{"formula": "IrPtCu2", "sg": "R-3m", "xc": "r2SCAN", "net magnetic moment μ [μ_B/atom]": 0.10}